Simulation summary

wurtzite SiGe (space group P6₃mc); rev-vdW-DF2; mixing energy relative to Si and Ge in the P63/mmc structure: 45.67 meV per atom